Computed values

| formula | method | electron-phonon coupling constant λ (r2SCAN) |
|---|---|---|
| TiN | linear response in r2SCAN | 0.75 |